Computed values

When Sr2PtH6 (space group I4/mmm) is calculated with DFT (r2SCAN), the energy of formation is -0.54 eV per atom.

We ran GW (G₀W₀@HSE06) on Ga4SnO7 (space group Pmn21) and found that its computed band gap is 5.30 eV.

When the (110) facet of MnSn (space group P4/nmm) is calculated with DFT (r2SCAN), the surface energy is 0.56 J/m².

When CaC2 (calcium acetylide) (space group I4/mmm) is calculated with the RPA on formation and cohesion (on r²SCAN's orbitals), the formation energy by the RPA is -0.23 eV per atom and the cohesive energy by the RPA is 5.48 eV per atom. Measurements on it find a formation enthalpy of -59.1 kJ/mol (298 K).